r²SCAN+rVV10//rev-vdW-DF2 predicts that Mo(HI)(NH)I₃ bound to the (001) face of β-Mo₂N terminated by both molybdenum and nitrogen (remark: the same calculation in rev-vdW-DF2 missed its lab check; the program warned about an electronic state; some starts fell apart, so it may be short-lived) has a ΔEf [Mo(s), HI(g), NH₃(g), H₂(g) reference] of -7.03 eV.

HSE06 (relaxed in HSE06) gives V_O defect in amorphous In-Zn oxide, In/Zn = 1/2 (mean over sites, Fermi level at the conduction band minimum, against ½O2) (remark: a learned potential made the glass; not checked against measurements) a charged-state formation energy (q = +2) of 2.72 eV.

r²SCAN+rVV10//rev-vdW-DF2 gives Mo(CH3NCH2)(N(CH3)2)3 adsorbed on Mo(321) (remark: the same calculation in rev-vdW-DF2 missed its lab check; some starts fell apart, so it may be short-lived) a ΔEf [Mo(s), CH₄(g), NH₃(g), H₂(g) reference] of 5.43 eV.

optB88-vdW//rev-vdW-DF2 gives Pt(MeCp)(CH2)(CH3)2 adsorbed on Si-terminated PtSi(011) (axes b < a < c) (remark: the same calculation in rev-vdW-DF2 missed its lab check) an E_f [reference phases: Pt(s), CH₄(g), H₂(g)] of 7.46 eV.

RPBE//rev-vdW-DF2 gives Ru(CH3C(O)CHC(CH2)O)(acac)2 adsorbed on Ru(0001) precovered with 15.7 Si per nm² (1.59 nm² cell, acac: acetylacetonate) (remark: the same calculation in rev-vdW-DF2 missed its lab check on clean surfaces; the search may have missed a lower arrangement of the layer) a ΔEf [Ru(s), CH₄(g), H₂O(g), H₂(g) reference] of 20.57 eV.

r²SCAN+rVV10//rev-vdW-DF2 predicts that Ru(CH₃C(CH₂)C(CH₂)CH₂)(CO)₃ adsorbed on a (100)-oriented, aluminum-terminated RuAl substrate (remark: the same calculation in rev-vdW-DF2 missed its lab check; some starts fell apart, so it may be short-lived) has a ΔEf [Ru(s), CH₄(g), H₂O(g), H₂(g) reference] of 10.60 eV.

r²SCAN+rVV10//rev-vdW-DF2 gives CH₃C(C)(CH₂)NH₂_ads on cobalt (0001) (remark: the same calculation in rev-vdW-DF2 missed its lab check) a ΔEf (vs. CH₄(g), NH₃(g), H₂(g)) of 4.30 eV.

HISS predicts that N on O's site in amorphous In-Ga-Zn oxide (In:Ga:Zn = 3:1:2) (at an O site originally bonded to In at 2.03 Å, In at 2.05 Å, In at 2.08 Å, Fermi level at the conduction band minimum, against ½N2 and ½O2) (remark: a learned potential made the glass; not checked against measurements, and a related check on crystals missed; one site in one model) has a charged-state formation energy (q = +1) of 7.01 eV and a charged-state formation energy (q = -1) of 4.41 eV.

RPBE//rev-vdW-DF2 gives Ni(tmeda)(C2H4)Cl adsorbed on Al/Ni-terminated NiAl(110) (tmeda: tetramethylethylenediamine) (remark: the same calculation in rev-vdW-DF2 missed its lab check; a bond is so stretched that an adsorbate may be little more than its pieces; some starts fell apart, so it may be short-lived) an energy of formation from Ni(s), CH₄(g), NH₃(g), HCl(g) and H₂(g) of 9.73 eV.

hybrid DFT (HSE06) predicts that interstitial H in amorphous In-Ga-Zn-O with an In:Ga:Zn atomic ratio of 5:1:6 (mean over 3 sites with 1 In + 2 Zn around the site, Fermi level at the conduction band minimum, against ½H2) (remark: a learned potential made the glass; not checked against measurements) has a ΔEf for q = -1, considering only hydridic H for q = -1 of 0.71 eV.

optB88-vdW//rev-vdW-DF2 gives Rh(CO)₃ on Rh(111) with 4.0 preadsorbed CO per nm² (1.01 nm² cell) (remark: the same calculation in rev-vdW-DF2 missed its lab check on clean surfaces) a ΔEf [Rh(s), CH₄(g), H₂O(g), H₂(g) reference] of 3.28 eV and a change in adsorbate binding energy from the clean surface (positive = weakened, negative = strengthened) of 0.09 eV.

rev-vdW-DF2 gives CNH₂ adsorbate on the silicon-terminated (112) face of tetragonal-phase WSi₂ (remark: this method missed its lab check) a ΔEf (vs. CH₄(g), NH₃(g), H₂(g)) of 1.58 eV.

optB88-vdW//rev-vdW-DF2 predicts that Al(CH3)2ClI adsorbed on Al-terminated Al3Ti(110) (remark: the same calculation in rev-vdW-DF2 missed its lab check) has an energy of formation from Al(s), CH₄(g), HCl(g), HI(g) and H₂(g) of -2.84 eV.

rev-vdW-DF2 predicts that Mo(PF₃)₅ adsorbate on the silicon-terminated (112) face of tetragonal-phase MoSi₂ (remark: this method missed its lab check) has a ΔEf [Mo(s), HF(g), PH₃(g), H₂(g) reference] of -10.40 eV.

HISS gives an interstitially incorporated O₂ molecule in amorphous gallium-zinc oxide (Ga:Zn molar ratio of 1:1) (at a site beside a void where it rests at charge 0 as a triplet O2 molecule, with O bonded to Zn at 2.46 Å, and O bonded to no metal, Fermi level at the conduction band minimum, against O2 gas) (remark: a learned potential made the glass; not checked against measurements, and a related check on crystals missed; without dispersion; one site in one model) a charged-state formation energy (q = 0) of 0.71 eV, a charged-state formation energy (q = -1) of -0.41 eV and a charged-state formation energy (q = -2) of -1.68 eV.

rev-vdW-DF2 predicts that cyclo[CCH₂CH₂CHCHCHCH₂CH]* on Al/Ir-terminated IrAl(110) (remark: this method missed its lab check) has a formation energy ΔEf with respect to gaseous CH₄ and H₂ of 7.30 eV.

DD-PBE0 gives N_O in amorphous In-Zn oxide (In:Zn = 1:1) (at an O site originally bonded to Zn at 1.97 Å, Zn at 1.98 Å, Zn at 2.02 Å, In at 2.21 Å, Fermi level at the conduction band minimum, against ½N2 and ½O2) (remark: a learned potential made the glass; not checked against measurements, and a related check on crystals missed; a single hole may be bound too weakly; one site in one model) a charged-state formation energy (q = 0) of 4.81 eV.

optB88-vdW//rev-vdW-DF2 predicts that CN adsorbed on CN-covered Ir(111) (initial coverage 6.8 per nm²) (1.03 nm² cell) (remark: the same calculation in rev-vdW-DF2 missed its lab check on clean surfaces; the layer rearranges into a higher form than its reference, and a lower one may exist) has a ΔEf (vs. CH₄(g), NH₃(g), H₂(g)) of 3.17 eV and a change in adsorbate binding energy from the clean surface (positive = weakened, negative = strengthened) of 0.82 eV.

DFT (r2SCAN) predicts that F on O's site in amorphous In-Ga-Zn oxide (In:Ga:Zn = 1:1:2) (at an O site originally bonded to Zn at 1.97 Å, Zn at 2.07 Å, In at 2.13 Å, In at 2.29 Å, Fermi level at the conduction band minimum, against ½F2 and ½O2) (remark: a learned potential made the glass; not checked against measurements; one site in one model; in a larger cell the conduction band may take its electrons; the ion has left its site, so it's more like an interstitial near a neutral vacancy; includes a lasting rearrangement of the glass) has a charged-state formation energy (q = -1) of 0.98 eV.

RPBE//rev-vdW-DF2 gives Al(CH3)Cl adsorbed on Al/Sc-terminated Al3Sc(111) (remark: the same calculation in rev-vdW-DF2 missed its lab check) a ΔEf [Al(s), CH₄(g), HCl(g), H₂(g) reference] of -1.11 eV.

rev-vdW-DF2 predicts that SiHCH₂CHCH₂ on δ-Ni₂Si(100), Ni-terminated, in the b < a < c axis setting (remark: this method missed its lab check) has a ΔEf (vs. CH₄(g), SiH₄(g), H₂(g)) of 0.96 eV.

r²SCAN+rVV10//rev-vdW-DF2 gives Hf(CH3O)(MeCp)2(CH3)(NH2) adsorbed on Hf/N-terminated HfN(100) (remark: the same calculation in rev-vdW-DF2 missed its lab check; the program warned about an electronic state; some starts fell apart, so it may be short-lived) an energy of formation from Hf(s), CH₄(g), H₂O(g), NH₃(g) and H₂(g) of 9.13 eV.

DFT (r2SCAN) gives Cl on O's site in amorphous In2O3 (at an O site originally bonded to In at 2.06 Å, In at 2.13 Å, In at 2.21 Å, In at 2.44 Å, Fermi level at the conduction band minimum, against ½Cl2 and ½O2) (remark: a learned potential made the glass; not checked against measurements; one site in one model) a charged-state formation energy (q = +1) of 1.42 eV.

RPBE//rev-vdW-DF2 gives cyclo[CH(SiCl2)CHCHCHCH] adsorbed on Sc/Si-terminated ScSi(010) (axes c < a < b) (remark: the same calculation in rev-vdW-DF2 missed its lab check; the program warned about an electronic state) an E_f (vs. HCl(g), SiH₄(g), CH₄(g), H₂(g)) of 4.03 eV.

r²SCAN+rVV10//rev-vdW-DF2 gives adsorbed CNH₂ on ε-TaN(101̄1) (N termination) (remark: the same calculation in rev-vdW-DF2 missed its lab check) a ΔEf (vs. CH₄(g), NH₃(g), H₂(g)) of 0.54 eV.

DFT (r2SCAN) gives O interstitial in amorphous InGaZnO₄ (cooling rate 270 K/ps) (at a site where it rests at charge 0 as a peroxide ion, with O bonded to Ga at 1.95 Å, Zn at 2.02 Å, and O bonded to Zn at 1.95 Å, In at 2.15 Å, Fermi level at the conduction band minimum, against ½O2) (remark: a learned potential made the glass; not checked against measurements, and a related check on crystals missed; a single hole may be bound too weakly; one site in one model) a charged-state formation energy (q = -1) of -0.14 eV.

r²SCAN+rVV10//rev-vdW-DF2 gives TaCl₂ adsorbed on the (110) facet of Al₃Ta with Al as the terminating layer (remark: the same calculation in rev-vdW-DF2 missed its lab check) an E_f [reference phases: Ta(s), HCl(g), H₂(g)] of -2.29 eV.

hybrid DFT (HSE06) gives interstitial hydrogen near the interfaces of a Hf₀.₅Zr₀.₅O₂/SiO₂ bilayer dielectric on Si(001) (1.6 Å into the amorphous SiO2 from interface 1, the upper (001) face of Si against SiO2, bonded to 1 Si at charge +1, bonded to 1 Si at charge -1, Fermi level at the VBM of Si, against H2 molecules) (remark: one site in one model; probably a metastable form; not checked against measurements) a ΔHf (q = 0) of 2.42 eV.

HISS gives an H atom in an interstitial position near the boundary between orthorhombic Hf₀.₅Zr₀.₅O₂(100) and amorphous SiO₂ (2.8 Å into the amorphous SiO2 from interface 2, bonded to 1 O at charge +1, bonded to 1 Si + 1 Zr at charge -1, Fermi level at the VBM of orthorhombic Hf0.5Zr0.5O2, against H2 molecules) (remark: one site in one model; its depth differs with its charge; not checked against measurements) a ΔHf (q = +1) of -3.44 eV and a ΔHf (q = -1) of 5.28 eV.

HISS gives interstitial H in amorphous In-Ga-Zn-O with an In:Ga:Zn atomic ratio of 1:4:1 (mean over sites, Fermi level at the conduction band minimum, against ½H2) (remark: a learned potential made the glass; not checked against measurements) a charged-state formation energy (q = +1) of 0.04 eV and a ΔEf for q = -1, considering only hydridic H for q = -1 of 0.47 eV.

HISS predicts that interstitial H near SiO₂ on Si-strained Si₀.₇₅Ge₀.₂₅(001) (6.8 Å into the Si0.75Ge0.25 from interface 2, bonded to 1 Ge + 1 Si at charge +1, bonded to 1 Si at charge -1, Fermi level at the VBM of Si0.75Ge0.25, against H2 molecules) (remark: one site in one model; not checked against measurements) has a ΔHf (q = +1) of 0.98 eV and a ΔHf (q = 0) of 1.88 eV.

HSE06 (relaxed in HSE06) predicts that the O-site F dopant in amorphous InGaZnO (In/Ga/Zn = 1/3/2) (at an O site originally bonded to Ga at 1.87 Å, In at 2.07 Å, In at 2.07 Å, Fermi level at the conduction band minimum, against ½F2 and ½O2) (remark: a learned potential made the glass; not checked against measurements; one site in one model) has a charged-state formation energy (q = +1) of -0.51 eV.